DFT results

At the DFT-r2SCAN level, a (11-1)-oriented m-B3Ni4 surface (Ni-terminated, with 2 Ni beneath) shows a WF of 4.8 eV.

According to DFT-r2SCAN, the (100) surface of Sr3Ir4In4 in I-43m (ending in 2 In over 2 Ir) has a WF of 4.1 eV.

At the DFT-r2SCAN level, a (11-23)-oriented CaIr3Si7 surface in R-3c (Si-terminated, with Ca beneath) shows a WF of 3.9 eV.

At the DFT-r2SCAN level, a (100)-oriented Al20Cr2Y surface in Fd-3m (terminated by 4 Al, with Al beneath) shows a WF of 4.3 eV.

At the DFT-r2SCAN level, a (100)-oriented L21 AlCo2Ti surface (terminated by 2 Co, with TiAl beneath) shows a WF of 4.3 eV.

According to DFT-r2SCAN, a (100)-oriented Co2SiV surface in Fm-3m (terminated by half a layer of Co, with VSi beneath) has a WF of 4.2 eV.

At the DFT-r2SCAN level, a (10-10)-oriented AlCuY surface in P-62m (Y-terminated, with Cu beneath) shows a WF of 3.1 eV.

At the DFT-r2SCAN level, the (010) surface of LaNiIn4 in Cmcm (ending in In over La) shows a WF of 3.9 eV.

According to DFT-r2SCAN, a (011)-oriented CuLa2Pd surface in Amm2 (La-terminated, with Pd beneath) has a WF of 2.4 eV.

At the DFT-r2SCAN level, the (110) surface of Ta3Ga2 in P4/mbm (ending in Ga over Ta) shows a WF of 4.3 eV.

At the DFT-r2SCAN level, a (10-1)-oriented As4Hf2Pd4Ti surface in Pm (As-terminated, with Pd beneath) shows a WF of 4.8 eV.

At the DFT-r2SCAN level, a (001)-oriented In5IrYb surface in P4/mmm (terminated by half a layer of Ir, with 2 In beneath) shows a WF of 4.5 eV.

At the r²SCAN+rVV10 level, a (100)-oriented ordered GeTe0.8S0.2 surface in Imm2 (Ge5Te4S-terminated, with Ge5Te4S beneath) shows a WF of 4.6 eV.

According to DFT-r2SCAN, a (0001)-oriented Co3Ga2Mn surface in P-3m1 (Co-terminated, with Ga beneath) has a WF of 4.0 eV.

At the DFT-r2SCAN level, a (100)-oriented GaLa2Ni4Sb3 surface in P-4m2 (LaNi2Sb2-terminated, with LaNi2GaSb beneath) shows a WF of 4.0 eV.

According to DFT-r2SCAN, the (10-10) surface of LiGaGe in P63mc (ending in half a plane of Li over GaGe) has a WF of 3.0 eV.

According to DFT-r2SCAN, a (001)-oriented In5RhTb surface in P4/mmm (terminated by 2 In, with Rh beneath) has a WF of 4.1 eV.

At the DFT-r2SCAN level, a (102)-oriented Ru2Sn3 surface in P-4c2 (Sn-terminated, with Sn and Sn beneath) shows a WF of 4.4 eV.

According to DFT-r2SCAN, the (0001) surface of Zr5FeSb3 in P63/mcm (ending in ZrFe (out of Zr2Fe) over Zr3Sb3) has a WF of 3.4 eV.

According to DFT-r2SCAN, a (130)-oriented ε-Cu3Sn surface in Cmcm (terminated by Cu (out of Cu3Sn), with half a layer of Cu2Sn2, half a layer of Cu, 2 Cu (out of Cu3Sn), CuSn2 (out of Cu2Sn2) and Cu3Sn beneath) has a WF of 4.5 eV.

At the DFT-r2SCAN level, a (001)-oriented GeNiY surface in Pnma (terminated by half a layer of Y, with NiGe beneath) shows a WF of 3.6 eV.

At the DFT-r2SCAN level, a (0001)-oriented CTi2Tl MAX phase surface (Ti-terminated, with C beneath) shows a WF of 4.6 eV.

At the r²SCAN+rVV10 level, the (10-1) surface of La4GeAsSe2 in P2/m (ending in La2AsSe over La2GeSe) shows a WF of 2.8 eV.

According to DFT-r2SCAN, the (100) surface of FeAl in P4/mmm (ending in half a plane of Fe over Al) has a WF of 4.2 eV.